PBEsol gives the (010) face of monoclinic ZnBi2F8 (C2/m) (slab thickness = 11.0 Å) a surface energy of 0.38 J m-2. PBEsol gives the (10-10) surface of UHg2 (P6/mmm) (13.2 Å film) a surface energy of 1.16 J m-2. vdW-DF predicts that the (001) face of monoclinic IrPt2B2 (C2/m) (slab thickness = 10.8 Å) (remark: doubtful: it includes the strain energy of another functional's geometry) has a surface energy of 1.48 J m-2. HSE06 gives the (110) surface of Fe2Ir3Zn (P4/mmm) (3.8 Å film) (remark: doubtful: it includes the strain energy of another functional's geometry) a surface energy of 2.52 J m-2.